Compound, Space group, Case, observed, Functional, Remark, Theoretical E_g [eV]
CsGeTaS5, P-1, (001)-plane biaxial strain: +3.6%, unstrained CsGeTaS5 (triclinic): band gap 1.99 eV, PBE0, -, 2.76
Pb3WO6, Fm-3m, P = 6 GPa, -, r2SCAN, -, 0.23
Ce3Co2Zn2, C2/m, P = 3 GPa, -, r2SCAN, -, 0.00
Sn2Te3, P1, "+1% biaxial strain in the (001) plane, other dimensions held", -, HSE06, -, 0.68
CaGa2SSe3, P1, -, -, HSE06, -, 3.51
ScGeBiTe4, -, "freestanding sheet, isotropic in-plane strain of +0.5%", -, HSE06, -, 1.24
C4H4Br2, P-1, using the C4H4I2 cell parameters, -, evGW0@r2SCAN, -, 6.01
Sc2Si4O11, P-1, "+1.6% uniaxial strain along [100], other dimensions held", -, evGW@r2SCAN, -, 8.30
CaInCl3, R3m, -, -, TASK, -, 5.88
La6Al2NO, Fm-3m, (110)-plane biaxial strain: -2%, -, r2SCAN, -, 0.00
TlGeSbBr6, P312, -, -, rSCAN, -, 2.26
Sr3NbFe2Se9, P-3m1, -, -, PBEsol+SOC, -, 0.00
Y3CuSe6, P-1, +2% uniaxial strain along [001], -, HISS, doubtful, 0.38
Zr6MoWN12, Cm, "under uniaxial strain of +1.5% in the [010] direction, other dimensions fixed", -, PBEsol, -, 1.41
KMgBiI6, P312, -, -, r2SCANh, -, 3.69
Sr3Mg3SeTeS4, C2, -, -, r2SCAN, -, 2.30
YLuAl2O6, P-3m1, -, -, HSE06, -, 5.30
GeH2ClI, Pna21, at 6 GPa, -, r2SCAN+D3(BJ), -, 3.45
Cs2Hg2Br2I3Cl, Pm, "under uniaxial strain of +1.6% in the [001] direction, other dimensions fixed", -, evGW0@r2SCAN, doubtful: the cell may not be fully relaxed, 4.23
Sc3PdNi2, P4/mmm, -, -, HSE06, -, 0.00
LiAg2TaSe4, I-4, under uniaxial strain of -1.5% in the [100] direction, -, HSE06, -, 2.00
Au4SeS, R-3m, -, -, PBEsol, -, 0.00
Zn2Cd2S2SeTe, Ama2, -, -, PBE0, -, 1.79
GaVO4, Cmcm, -, -, DD-RSH-CAM, -, 6.37